SnPt2STe3Se2 (space group Cm) was studied in r2SCAN+D3(BJ) (remark: doubtful: the cell and its end members may not have kept one structure), where its energy of mixing from SnPt2SSe5 and SnPt2STe5 in the Cm structure equals 26.52 meV/atom.
Within PET-MAD-S 1.6 (machine-learned potential), SnPt2STe4Se (space group Cm) (remark: doubtful: it includes the strain energy of another functional's geometry) is found to have an energy of mixing from SnPt2SSe5 and SnPt2STe5 in the Cm structure of -4.596 meV/atom.